| Compound | Space group | System | Functional | Electronic DOS in a window of about ±0.2 eV centered on the Fermi energy [states/eV per atom] |
|---|---|---|---|---|
| HfTa₂C₂(010) surface | Immm | thickness t = 8.6 Å | r²SCAN | 0.364 |